Calculated properties

DFT-LDA run on Pb4SSe2Te (space group Pm) finished: average volume per atom = 28 Å³/atom
DFT (PBE) run on cubic perovskite CaO3Sn (space group Pm-3m) (remark: doubtful) finished: m_h* (harmonic average over directions) = 1.035 m_e
DFT (PBE) run on Si5Ta3 (space group Pmmm) finished: density of states N(E) averaged over approximately E_F ± 0.2 eV = 0.372 states/eV per atom
LDA (VWN) run on ordered Ta0.2Nb0.8C (space group R-3m), +4.5% biaxial strain in (0001), no Poisson relaxation (remark: doubtful: the k-mesh, or the interpolation on it, may be too coarse) finished: density of states N(E) averaged over approximately E_F ± 0.2 eV = 0.439 states/eV per atom
DFT (PBEsol) run on NaCuS (space group P4/nmm), +2% biaxial strain in the (001) plane finished: ε_zz (z normal to the (001) plane) = -1.699 %
DFT (PBE) run on CdCu2O4Sn (space group P4mm) finished: average volume per atom = 16 Å³/atom
optB88-vdW run on HfMgO6PbTi (space group Amm2), pressurized to 6 GPa finished: m_h* (harmonic average over directions) = 0.661 m_e
DFT (PBE) run on C2PbV4Zn (space group P-6m2), at the lattice parameters of Ti4ZnPbC2 finished: density of states N(E) averaged over approximately E_F ± 0.2 eV = 0.844 states/eV per atom